Computed values

r2SCAN run on InGaZnO₄ quenched into the amorphous state at 270 K ps⁻¹, O atom (bonded to 1 In, 2 Ga and 1 Zn; to 1 In, 1 Ga and 1 Zn without the defect; 2.36 Å from the defect) at an O vacancy holding two H (charge +2; as one H on metal and a hydroxyl; the missing O was bonded to 2 In, 1 Ga and 1 Zn; nearest metals Ga at 1.7 Å, Zn at 2.2 Å, In at 2.3 Å, In at 2.3 Å and In at 3.7 Å) (remark: not checked against measurements; a learned potential made the glass; without the cell's charged background, about 0.2 eV higher per unit of positive charge; with the core hole its sign may differ) finished: initial-state contribution to the O 1s binding energy shift from the average over O atoms in the defect-free film = 0.95 eV, defect-induced initial-state shift in the O 1s binding energy of the same atom = 1.04 eV